Computed values

Formula & Symmetry & Case & Functional & Result & experiment \\
\hline
LaPd2In & #194 & - & r²SCAN+rVV10 & formation energy -0.84 eV per atom & - \\
Ni3Sn-type La3Al & P63/mmc & - & r2SCAN & shear modulus 20.2 GPa; Young's modulus 52 GPa & - \\
SrZnAsF & #129 & - & the RPA on the bulk modulus (on r²SCAN's orbitals) & bulk modulus by the RPA 58.8 GPa & - \\
Ti4O7 & #1 & - & PBEsol+DMFT at 600 K, paramagnetic & largest instantaneous local moment along one axis by DMFT 1.38 μB; paramagnet's largest lasting local moment along one axis by DMFT 0.94 μB; gap of the paramagnet by DMFT 0.59 eV & Ti4O7 (phase not stated): optical gap 0.25 eV (low-temperature phase, absorption onset near 5 um, optical absorption onset) \\
Li4ZnN2 & R-3m & - & r2SCAN & net magnetic moment 0.00 μB per atom & - \\
AlAsO4 & #109 & - & r2SCAN & net magnetic moment 0.00 μB per atom & - \\
SrPdSn & #62 & treated as non-magnetic & r2SCAN & volume 24.8 Å³ per atom & - \\
Ga2Ge2O7 & #14 & - & r2SCAN & net magnetic moment 0.00 μB per atom & - \\